Calculated properties

At the DFT-r2SCAN level, Pt₂CoCr (P4/mmm) (+4.5% (001) biaxial strain) shows a density of states within about 0.2 eV of the Fermi energy of 1.168 states/eV per atom, a spin polarisation in the vicinity of the Fermi level of -25.63 % and a maximum spin magnetic moment on a single atom of 3.187 μ_B.
At the BEEF-vdW level, Ni₂Pb₃Se₅ (Cmmm) shows a density of states within about 0.2 eV of the Fermi energy of 0.663 states/eV per atom.
At the BLYP level, Ba2FeTaO6 (P4/mmm) (-0.8% biaxial strain in the (001) plane) (remark: not the ground state) shows a density of states within about 0.2 eV of the Fermi energy of 0.220 states/eV per atom, a spin polarisation in the vicinity of the Fermi level of -62.76 %, a maximum spin magnetic moment on a single atom of 3.558 μ_B, a ΔE vs. the undeformed cell of 1.402 meV/atom and a mean in-plane stress σ_∥ (positive = tensile) of -2.069 GPa.
At the DFT-r2SCAN level, BeNi2Si (P4/mmm) shows a density of states within about 0.2 eV of the Fermi energy of 0.421 states/eV per atom, a mean magnitude of the group velocity on the Fermi surface of 6.523 10⁵ m/s, an arithmetic mean of the Voigt and Reuss shear moduli of 67.49 GPa, a Hill Young's modulus E_H of 182.6 GPa, an elastic constant C11 of 228.7 GPa and an elastic constant C12 of 204.1 GPa.